- ZrPt2Ag (I4/mmm, No. 139): hybrid DFT (HSE06) frequency of the lowest Γ-point optical mode (negative values denote imaginary frequencies) 118.6 1/cm
- Sr2SnO2SeS (Cm, No. 8), +1% biaxial strain in (100), no Poisson relaxation: PET-OMAD-S (machine-learned potential) strain-induced change in total energy 1.684 meV per atom, average in-plane stress (tensile positive) 1.298 GPa
- In2SeI4 (I4/mmm, No. 139): PET-OMAD-S (machine-learned potential) cell volume per atom 37 A^3/atom
- Y2O2Te (I4/mmm), +0.8% biaxial strain in the (110) plane: DFT (PBEsol) frequency of the lowest Γ-point optical mode (negative values denote imaginary frequencies) 64.54 1/cm
- Ga2AlP2As (P-3m1): DFT (PBEsol) frequency of the lowest Γ-point optical mode (negative values denote imaginary frequencies) 67.95 1/cm, basal-plane resistivity due to electron-phonon scattering at room temperature 36.59 μΩ-cm, c-axis ρe-ph at room temperature 36.02 μΩ-cm, λep 1.103, electron mean free path at room temperature 3.407 nm
- La4Y2O9 (P3m1, No. 156): DFT (r2SCAN) calculated bandgap 4.3 eV
- TaIrCu (Imm2, No. 44): DFT (r2SCAN) cell volume per atom 15 A^3/atom
- Cu7Ag (Fm-3m, No. 225): DFT (LDA) calculated bandgap 0.0 eV
- SrZnO2 (strontium zincate) (R-3m, No. 166), (10-10) in-plane biaxial strain of +1%: DFT (PBEsol) strain-induced change in total energy 1.594 meV per atom, average in-plane stress (tensile positive) 1.379 GPa
- Mg3CdO2S2 (C2), on the lattice of Mg3ZnO2S2: DSH calculated direct band gap 4.116 eV
- Pb6S5 (C2/m, No. 12): DFT (r2SCAN) frequency of the lowest Γ-point optical mode (negative values denote imaginary frequencies) -59.72 1/cm
- RbLiBr2 (Immm), at 6 GPa: hybrid DFT (HSE06) calculated bandgap 5.7 eV